Mo₂RhPt₆ (space group C2/m) by r²SCAN => ⟨q_Bader⟩(Mo) 1.26 e, ⟨q_Bader⟩(Rh) -0.10 e, ⟨q_Bader⟩(Pt) -0.40 e
Ge₂SiS₄ (space group P2₁/c) by r2SCAN+rVV10 => ⟨q_Bader⟩(Ge) 0.93 e, ⟨q_Bader⟩(Si) 2.70 e, ⟨q_Bader⟩(S) -1.14 e
CuInGa (space group Pmmm) by r²SCAN => ⟨q_Bader⟩(Cu) -0.27 e, ⟨q_Bader⟩(In) 0.15 e, ⟨q_Bader⟩(Ga) 0.11 e
Ba₃FeGe₅O₁₄ (space group C2) by r2SCAN+U => ⟨q_Bader⟩(Ba) 1.66 e, ⟨q_Bader⟩(Fe) 1.52 e, ⟨q_Bader⟩(Ge) 2.43 e, ⟨q_Bader⟩(O) -1.33 e
Rb₃CrH₆ (space group Fm3̄m) by r²SCAN => ⟨q_Bader⟩(Rb) 0.80 e, ⟨q_Bader⟩(Cr) 1.26 e, ⟨q_Bader⟩(H) -0.61 e
Cr₂Rh₆Ir (space group C2/m) by r²SCAN => ⟨q_Bader⟩(Cr) 1.00 e, ⟨q_Bader⟩(Rh) -0.25 e, ⟨q_Bader⟩(Ir) -0.53 e
GdSnGe (space group Cmcm) by r²SCAN => ⟨q_Bader⟩(Gd) 1.47 e, ⟨q_Bader⟩(Sn) -0.50 e, ⟨q_Bader⟩(Ge) -0.98 e
Mn2Pd3Pt2 (space group C2/m) by r²SCAN => ⟨q_Bader⟩(Mn) 1.00 e, ⟨q_Bader⟩(Pd) -0.25 e, ⟨q_Bader⟩(Pt) -0.63 e
MnV₃S₆ (space group P6₃22) by r²SCAN => ⟨q_Bader⟩(Mn) 1.30 e, ⟨q_Bader⟩(V) 1.46 e, ⟨q_Bader⟩(S) -0.95 e
C₆H₁₀O₅ (space group C2) by r2SCAN+rVV10 => ⟨q_Bader⟩(C) 0.60 e, ⟨q_Bader⟩(H) 0.23 e, ⟨q_Bader⟩(O) -1.19 e
Zr₄SiSb₇ (space group Pm) by r²SCAN => ⟨q_Bader⟩(Zr) 1.46 e, ⟨q_Bader⟩(Si) -0.57 e, ⟨q_Bader⟩(Sb) -0.75 e
La₃PtNTe (space group P2₁/m) by r2SCAN+rVV10 => ⟨q_Bader⟩(La) 1.62 e, ⟨q_Bader⟩(Pt) -1.81 e, ⟨q_Bader⟩(N) -1.66 e, ⟨q_Bader⟩(Te) -1.37 e